PBEsol gives Si: the Si(001) surface with 1 Br, 1 Cl and 2 H added, structure 2938a1 an energy difference ΔE with respect to the starting configuration of -1.60 eV.